* clean Si0.5Ge0.5(001)-2×1, strained to the lattice of Si (−2.0%), reaction Ge (adatom) + Si (top layer) → Ge (top layer) + Si (adatom) (an adatom's exchange into the top layer), 2.36 nm² cell: r2SCAN+rVV10 (remark: one random arrangement of the alloy) change in activation barrier due to zero-point energy -0.02 eV, ZPE correction to the reaction energy -0.01 eV
* bare Ir(111) facet, reaction MoF6 → MoF5* + F* (dissociative adsorption), 1.02 nm² slab cell: r2SCAN+rVV10 (remark: other bonds change too) difference in zero-point energy between the transition state and the adsorbed state 0.01 eV, change in the transition-state energy on including ZPE, versus separated reactants -0.01 eV, ZPE correction to the reaction energy, separated reactants → product -0.01 eV
* GaSb(110) clean surface, reaction In (adatom) + Ga (top layer) → In (top layer) + Ga (adatom) (an adatom's exchange into the top layer), 1.58 nm² slab cell: r2SCAN+rVV10 change in activation barrier due to zero-point energy -0.01 eV, ZPE correction to the reaction energy 0.00 eV
* clean Si(001)-(2×1) surface with rebonded SB step edges, reaction Ge2H6(g) → Ge2H5* + H* (dissociative adsorption) at two neighbouring rebonded atoms at a step's foot (bare Si and bare Si), 4.73 nm² slab cell: r2SCAN+rVV10 (remark: other bonds change too; the steps were kept buckled, though a level form with spins is lower in some methods) difference in zero-point energy between the transition state and the adsorbed state -0.09 eV, zero-point energy correction to the adsorption energy before reaction 0.01 eV
* amorphous SiO2 with 4.1 F per nm², etch step (*O)2SiF2 + H2O(g) → (*O)SiF2(OH) + *OH (H2O breaking the Si-O back bond), at the Si that starts bonded to F at 1.56, F at 1.58, O at 1.60 and O at 1.61 Å, whose 1.61 Å bond breaks, 1.45 nm² cell: r2SCAN+rVV10 (remark: one patch of a glass that a learned potential made; one site of one small amorphous model; the surface is metastable, as it has a lower form) change in zero-point energy from the adsorbed reactant to the transition state -0.08 eV, transition-state ZPVE relative to that of the separated reactants -0.01 eV, ZPE correction to the reactant adsorption energy 0.08 eV, zero-point energy correction to the reaction energy relative to the separated reactants 0.07 eV
* hydroxyl-covered α-Al2O3(0001) surface bearing 15.3 bridging OH groups nm⁻², reaction O-H* + O-SiH2(NEt2)* → (O)2SiH2* + HNEt2 (later ligand exchange; following O-H* + SiH2(NEt2)2 → O-SiH2(NEt2)* + HNEt2; the grafted Si is bonded to one O of the surface), 1.37 nm² slab cell: r2SCAN+rVV10 change in activation barrier due to zero-point energy -0.09 eV
* H/Ge(110) surface, H-covered everywhere but the reaction site, reaction NH3(g) → NH2* + H* (dissociative adsorption) at two bonded surface atoms (bare Ge and bare Ge), 1.36 nm² slab cell: r2SCAN+rVV10 difference in zero-point energy between the transition state and the adsorbed state -0.20 eV, change in the transition-state energy on including ZPE, versus separated reactants -0.07 eV, zero-point energy correction to the adsorption energy before reaction 0.13 eV, ZPE correction to the reaction energy, separated reactants → product -0.03 eV
* β-phase Si3N4(0001) with surface group densities of 6.0 nm⁻² (NH2) and 6.0 nm⁻² (NH), reaction N-H* + AlMe3 → N-AlMe2* + CH4 (first ligand exchange), 1.50 nm² slab cell: r2SCAN+rVV10 difference in zero-point energy between the transition state and the adsorbed state -0.09 eV, change in the transition-state energy on including ZPE, versus separated reactants -0.02 eV, zero-point energy correction to the adsorption energy before reaction 0.07 eV, zero-point energy correction to the reaction energy from the separated reactants to the separated products 0.02 eV
* AlN(0001), with three F for every four top Al atoms, etch step *AlF2 + HF(g) → *AlF2-F + H (on 1 N) (HF splitting its H-F bond), 1.00 nm² cell: r2SCAN+rVV10 (remark: the polar slab has an unscreened field) change in zero-point energy from the adsorbed reactant to the transition state -0.07 eV, transition-state ZPVE relative to that of the separated reactants 0.02 eV, ZPE correction to the reactant adsorption energy 0.09 eV
* hydroxylated bixbyite In2O3(111), with 3.4 bridging OH per nm², reaction O-H* + O-InMe2* → (O)2InMe* + CH4 (later ligand exchange; following O-H* + InMe3 → O-InMe2* + CH4; the grafted In is bonded to one O and one OH of the surface), 1.78 nm² cell: r2SCAN+rVV10 change in activation barrier due to zero-point energy -0.13 eV, ZPE contribution to the reaction energy, taken to the separated products -0.07 eV
* clean strained Si(001)-(2×1), ε_∥ = +3.0%, reaction P (second layer) + Si (top layer) → P (top layer) + Si (second layer) (direct exchange between the top two layers; the two bonded atoms swap places directly, with no adatom or vacancy to help), 2.51 nm² slab cell: r2SCAN+rVV10 (remark: a bare dimer is flat rather than buckled in some state; on this stretched face a flat dimer may be lower) change in activation barrier due to zero-point energy -0.01 eV, ZPE correction to the reaction energy 0.02 eV
* bare Co(0001) facet, reaction MoCl4* → MoCl3* + Cl* (further dissociation; following MoCl5 → MoCl4* + Cl*; the grafted Mo is bonded to seven Co of the surface), 0.84 nm² slab cell: r2SCAN+rVV10 change in activation barrier due to zero-point energy -0.01 eV, ZPE correction to the reaction energy -0.01 eV
* ZnCl2(100) (δ polymorph), ligand transfer Cl* + HCOOH → HCOO* + HCl, which hands HCOO to a top Zn atom (originally bonded to 4 Cl), lateral cell area of 1.82 nm²: r2SCAN+rVV10 ZPVE correction to the activation barrier from the adsorbed state -0.13 eV, difference in zero-point vibrational energy between the transition state and the separated reactants -0.09 eV, zero-point correction to the adsorption energy before reaction 0.05 eV, zero-point energy correction to the reaction energy, from separated reactants to separated products -0.11 eV
* monoclinic HfO2(-111) with hydroxyl coverages of 2.3 OH/nm² (terminal) and 2.3 OH/nm² (bridging), reaction O-H* + HfCp(NMe2)3 → O-Hf(C5H5)(NMe2)2* + HNMe2 (first ligand exchange), 1.31 nm² slab cell: r2SCAN+rVV10 difference in zero-point energy between the transition state and the adsorbed state -0.08 eV, change in the transition-state energy on including ZPE, versus separated reactants -0.06 eV, zero-point energy correction to the adsorption energy before reaction 0.02 eV
* clean GaAs(001)-β2(2×4), reaction AsH3(g) → AsH2* + H* (dissociative adsorption; AsH2 goes to the Ga atom and H to the As atom) at a threefold atom at the trench's edge and the dimer atom that it bears (bare Ga and bare As), 2.55 nm² cell: r2SCAN+rVV10 difference in zero-point energy between the transition state and the adsorbed state -0.09 eV, change in the transition-state energy on including ZPE, versus separated reactants -0.04 eV, zero-point energy correction to the adsorption energy before reaction 0.06 eV, ZPE correction to the reaction energy, separated reactants → product 0.04 eV
* HfF4(100) carrying one additional HfF4 formula unit, ligand transfer F* + HCl → Cl* + HF, which hands Cl to the added Hf atom (originally bonded to 6 F), lateral cell area of 1.52 nm²: r2SCAN+rVV10 ZPVE correction to the activation barrier from the adsorbed state -0.05 eV, difference in zero-point vibrational energy between the transition state and the separated reactants 0.02 eV, zero-point correction to the adsorption energy before reaction 0.07 eV, zero-point energy correction to the reaction energy, from separated reactants to separated products 0.05 eV